isolated Co⁰–Ir⁰ atom pair, lowest state found, impact parameter b = 0, vs. E_cm
functional: scalar-relativistic LDA
remark: not checked against measurements; lacks spin-orbit coupling, which matters here
minimum interatomic separation R_min in a collision at 1 eV: 1.585 Å
minimum interatomic separation R_min in a collision at 3 eV: 1.538 Å
minimum interatomic separation R_min in a collision at 10 eV: 1.429 Å
minimum interatomic separation R_min in a collision at 30 eV: 1.270 Å
minimum interatomic separation R_min in a collision at 100 eV: 1.057 Å

an isolated pair of neutral Al and Ge atoms, lowest electronic state found, head-on collision, by centre-of-mass energy
functional: scalar-relativistic LDA
remark: not checked against measurements
minimum interatomic separation R_min in a collision at 1 eV: 1.729 Å
minimum interatomic separation R_min in a collision at 3 eV: 1.634 Å
minimum interatomic separation R_min in a collision at 10 eV: 1.438 Å
minimum interatomic separation R_min in a collision at 30 eV: 1.185 Å
minimum interatomic separation R_min in a collision at 100 eV: 0.900 Å
minimum interatomic separation R_min in a collision at 300 eV: 0.686 Å

isolated O⁰–P⁰ atom pair, lowest state found, impact parameter b = 0, vs. E_cm
functional: scalar-relativistic r2SCAN
remark: not checked against measurements
minimum interatomic separation R_min in a collision at 1 eV: 1.142 Å
minimum interatomic separation R_min in a collision at 3 eV: 1.112 Å
minimum interatomic separation R_min in a collision at 10 eV: 1.037 Å
minimum interatomic separation R_min in a collision at 30 eV: 0.918 Å
minimum interatomic separation R_min in a collision at 100 eV: 0.737 Å
minimum interatomic separation R_min in a collision at 300 eV: 0.513 Å

an isolated pair of neutral Y and Ru atoms, lowest electronic state found, head-on collision, by centre-of-mass energy
functional: scalar-relativistic Hartree-Fock
remark: not checked against measurements
minimum interatomic separation R_min in a collision at 3 eV: 1.827 Å
minimum interatomic separation R_min in a collision at 10 eV: 1.581 Å
minimum interatomic separation R_min in a collision at 30 eV: 1.369 Å
minimum interatomic separation R_min in a collision at 100 eV: 1.126 Å
minimum interatomic separation R_min in a collision at 300 eV: 0.907 Å
minimum interatomic separation R_min in a collision at 1000 eV: 0.667 Å

isolated C⁰–Tc⁰ atom pair, lowest state found, impact parameter b = 0, vs. E_cm
functional: scalar-relativistic CCSD(T)
remark: not checked against measurements
minimum interatomic separation R_min in a collision at 1000 eV: 0.4018 Å
minimum interatomic separation R_min in a collision at 3000 eV: 0.2584 Å

isolated Be⁰–Rb⁰ atom pair, lowest state found, impact parameter b = 0, vs. E_cm
functional: scalar-relativistic MP2
remark: not checked against measurements
minimum interatomic separation R_min in a collision at 1 eV: 2.503 Å
minimum interatomic separation R_min in a collision at 3 eV: 1.977 Å
minimum interatomic separation R_min in a collision at 10 eV: 1.436 Å
minimum interatomic separation R_min in a collision at 30 eV: 1.105 Å
minimum interatomic separation R_min in a collision at 100 eV: 0.787 Å
minimum interatomic separation R_min in a collision at 300 eV: 0.539 Å

isolated Xe⁰–Os⁰ atom pair, lowest state found, impact parameter b = 0, vs. E_cm
functional: scalar-relativistic Hartree-Fock
remark: not checked against measurements
minimum interatomic separation R_min in a collision at 300 eV: 1.028 Å
minimum interatomic separation R_min in a collision at 1000 eV: 0.766 Å
minimum interatomic separation R_min in a collision at 3000 eV: 0.563 Å

isolated O⁰–La⁰ atom pair, lowest state found, impact parameter b = 0, vs. E_cm
functional: scalar-relativistic CCSD(T)
remark: not checked against measurements; less sure, as one determinant describes the pair poorly; the basis may hold a barely bound electron too tightly
minimum interatomic separation R_min in a collision at 3000 eV: 0.3123 Å

isolated As⁰–Re⁰ atom pair, lowest state found, impact parameter b = 0, vs. E_cm
functional: scalar-relativistic CCSD(T)
remark: not checked against measurements; lacks spin-orbit coupling, which matters here
minimum interatomic separation R_min in a collision at 1 eV: 1.824 Å
minimum interatomic separation R_min in a collision at 3 eV: 1.749 Å
minimum interatomic separation R_min in a collision at 10 eV: 1.605 Å
minimum interatomic separation R_min in a collision at 30 eV: 1.411 Å
minimum interatomic separation R_min in a collision at 100 eV: 1.144 Å
minimum interatomic separation R_min in a collision at 300 eV: 0.903 Å

isolated Fe⁰–Pd⁰ atom pair, lowest state found, impact parameter b = 0, vs. E_cm
functional: scalar-relativistic Hartree-Fock
remark: not checked against measurements
minimum interatomic separation R_min in a collision at 1 eV: 1.985 Å
minimum interatomic separation R_min in a collision at 3 eV: 1.821 Å
minimum interatomic separation R_min in a collision at 10 eV: 1.585 Å
minimum interatomic separation R_min in a collision at 30 eV: 1.333 Å
minimum interatomic separation R_min in a collision at 100 eV: 1.042 Å
minimum interatomic separation R_min in a collision at 300 eV: 0.812 Å

isolated Al⁰–La⁰ atom pair, lowest state found, impact parameter b = 0, vs. E_cm
functional: scalar-relativistic PBE0
remark: not checked against measurements
minimum interatomic separation R_min in a collision at 1000 eV: 0.551 Å
minimum interatomic separation R_min in a collision at 3000 eV: 0.3714 Å

an isolated pair of neutral Ar and Ge atoms, lowest electronic state found, head-on collision, by centre-of-mass energy
functional: scalar-relativistic Hartree-Fock
remark: not checked against measurements
minimum interatomic separation R_min in a collision at 1 eV: 2.304 Å
minimum interatomic separation R_min in a collision at 3 eV: 1.958 Å
minimum interatomic separation R_min in a collision at 10 eV: 1.610 Å
minimum interatomic separation R_min in a collision at 30 eV: 1.320 Å
minimum interatomic separation R_min in a collision at 100 eV: 1.008 Å
minimum interatomic separation R_min in a collision at 300 eV: 0.738 Å

an isolated pair of neutral Co and Xe atoms, lowest electronic state found, head-on collision, by centre-of-mass energy
functional: scalar-relativistic LDA
remark: not checked against measurements
minimum interatomic separation R_min in a collision at 1 eV: 1.947 Å
minimum interatomic separation R_min in a collision at 3 eV: 1.804 Å
minimum interatomic separation R_min in a collision at 10 eV: 1.592 Å
minimum interatomic separation R_min in a collision at 30 eV: 1.362 Å
minimum interatomic separation R_min in a collision at 100 eV: 1.091 Å
minimum interatomic separation R_min in a collision at 300 eV: 0.865 Å

an isolated pair of neutral Ne and Sc atoms, lowest electronic state found, head-on collision, by centre-of-mass energy
functional: scalar-relativistic CCSD(T)
remark: not checked against measurements
minimum interatomic separation R_min in a collision at 1 eV: 1.955 Å
minimum interatomic separation R_min in a collision at 3 eV: 1.658 Å
minimum interatomic separation R_min in a collision at 10 eV: 1.381 Å
minimum interatomic separation R_min in a collision at 30 eV: 1.122 Å
minimum interatomic separation R_min in a collision at 100 eV: 0.813 Å
minimum interatomic separation R_min in a collision at 300 eV: 0.591 Å

isolated C⁰–La⁰ atom pair, lowest state found, impact parameter b = 0, vs. E_cm
functional: scalar-relativistic ωB97M-V
remark: not checked against measurements
minimum interatomic separation R_min in a collision at 1000 eV: 0.4387 Å
minimum interatomic separation R_min in a collision at 3000 eV: 0.2799 Å

isolated Rb⁰–Sb⁰ atom pair, lowest state found, impact parameter b = 0, vs. E_cm
functional: scalar-relativistic LDA
remark: not checked against measurements
minimum interatomic separation R_min in a collision at 1000 eV: 0.690 Å
minimum interatomic separation R_min in a collision at 3000 eV: 0.4842 Å